Compound & Symmetry & Functional & Heat of formation [eV/atom] \\
\hline
CdPb$_{4}$S$_{3}$Se$_{2}$ & I4/mmm & LAK & -0.74 \\
Sc$_{2}$PdCu & Fm$\bar{3}$m & PET-OMAD-S (machine-learned potential) & -0.60 \\